V_N near the Si3N4/Al0.25Ga0.75N interface on the polar faces of Al0.25Ga0.75N, 2.3 Å into the amorphous Si3N4 from interface 2, the N face, (000-1), of Al0.25Ga0.75N against Si3N4, at a site bonded to 3 Si | r2SCAN (remark: one site in one model; the defect moves or rebonds away from this site; a nearby site is lower; a lower state of another sort isn't counted; not converged with the cell's size; the same calculation in HSE06 missed its lab check) | effective correlation energy U_eff at charge state +1 0.84 eV
self-trapped-hole peroxide state (q = +2) in a-In-Ga-Zn-O with In:Ga:Zn = 1:3:2, on atoms within a few Å of an O site at the top of the valence band, originally bonded to Zn at 1.93 Å, Zn at 2.07 Å, In at 2.09 Å, Zn at 2.14 Å | HSE06 (relaxed in HSE06) (remark: a learned potential made the glass; not checked against measurements, and a related check on crystals missed; one site in one model) | effective Hubbard correlation energy U of the defect -0.36 eV
nitrogen incorporated in place of oxygen in an amorphous oxide of In, Ga and Zn in the atomic ratio 2:1:1, at an O site originally bonded to In at 2.10 Å, In at 2.17 Å, In at 2.19 Å, In at 2.38 Å | HSE06 (remark: a learned potential made the glass; not checked against measurements, and a related check on crystals missed; a single hole may be bound too weakly; one site in one model; includes a lasting rearrangement of the glass) | effective Hubbard correlation energy U of the defect -0.12 eV
N on O's site in amorphous InGaZnO4 of low density (4.75 g/cm³), at an O site originally bonded to Ga at 1.88 Å, Zn at 2.01 Å, In at 2.26 Å, In at 2.45 Å | HISS (remark: a learned potential made the glass; not checked against measurements, and a related check on crystals missed; a single hole may be bound too weakly; one site in one model) | effective Hubbard correlation energy U of the defect -0.41 eV
nitrogen substituting for oxygen in amorphous indium gallium oxide with In:Ga = 1:1, at an O site originally bonded to Ga at 1.83 Å, In at 2.11 Å, In at 2.16 Å | HSE06 (relaxed in HSE06) (remark: a learned potential made the glass; not checked against measurements, and a related check on crystals missed; one site in one model) | effective Hubbard correlation energy U of the defect 0.10 eV
interstitial H atom close to the interface of HfO2/SiO2 with Si0.75Ge0.25(001) pseudomorphically strained to Si, 0.7 Å into the amorphous SiO2 from interface 4, the lower (001) face of Si0.75Ge0.25 against SiO2, bonded to 1 O at charge +1, bonded to 1 Si at charge -1 | TASK (remark: one site in one model; the defect moves or rebonds away from this site; not converged with the cell's size; its depth differs with its charge; the same calculation in HSE06 missed its lab check) | effective correlation energy U_eff at charge state 0 -1.70 eV
oxygen interstitial (O_i) in a-In-Ga-Zn-O with In:Ga:Zn = 1:1:2, at a site where it rests at charge 0 as a peroxide ion, with O bonded to Ga at 1.96 Å, Zn at 2.06 Å, and O bonded to Ga at 1.88 Å, Zn at 1.93 Å | r2SCAN (remark: a learned potential made the glass; not checked against measurements, and a related check on crystals missed; a single hole may be bound too weakly; one site in one model; the holes would rather be in the valence band) | effective Hubbard correlation energy U of the defect 0.72 eV
oxygen interstitial (O_i) in a-In-Ga-Zn-O with In:Ga:Zn = 1:1:4, at a site where it rests at charge 0 as a peroxide ion, with O bonded to Zn at 2.02 Å, Zn at 2.06 Å, In at 2.62 Å, and O bonded to Zn at 2.03 Å, Zn at 2.05 Å, Zn at 2.10 Å | HISS (remark: a learned potential made the glass; not checked against measurements, and a related check on crystals missed; a single hole may be bound too weakly; one site in one model) | effective Hubbard correlation energy U of the defect -0.67 eV
interstitial O2 in a-InGaZnO with In:Ga:Zn = 3:2:1, at a site beside a void where it rests at charge 0 as a triplet O2 molecule, with O bonded to no metal, and O bonded to no metal | HSE06 (remark: a learned potential made the glass; not checked against measurements, and a related check on crystals missed; one site in one model; includes a lasting rearrangement of the glass) | effective Hubbard correlation energy U of the defect -0.52 eV
threefold-coordinated Si atom with one dangling bond and three C neighbours, near the interface between SiO2 and the polar (0001) and (000-1) faces of 4H-SiC (model no. 2), 0.8 Å into the 4H-SiC from interface 1, the Si face, (0001), of 4H-SiC against SiO2 | HSE06 (remark: one site in one model; this method failed its lab check) | effective correlation energy U_eff at charge state 0 1.16 eV
an O vacancy near the interface of amorphous Al2O3 on amorphous SiO2, 5.4 Å into the amorphous Al2O3 from interface 2, at a site bonded to 2 Al | HISS (remark: one site in one model; a nearby site is lower; a lower state of another sort isn't counted; includes a wider rearrangement of the stack; not converged with the cell's size; a lower structure may be missing; the same calculation in HSE06 missed its lab check) | effective correlation energy U_eff at charge state +1 -1.58 eV
nitrogen substituting for oxygen in amorphous indium gallium oxide with In:Ga = 2:1, at an O site originally bonded to Ga at 1.83 Å, In at 2.11 Å, In at 2.19 Å | r2SCAN (remark: a learned potential made the glass; not checked against measurements, and a related check on crystals missed; a single hole may be bound too weakly; one site in one model) | effective Hubbard correlation energy U of the defect 0.73 eV